DFT results

the delafossite CoPdO2 (11-20) surface in R-3m, no. 166 (7.0 Å film) was studied in DFT (PBEsol), where its DOS near E_F (about ±0.2 eV) equals 0.586 states/eV per atom.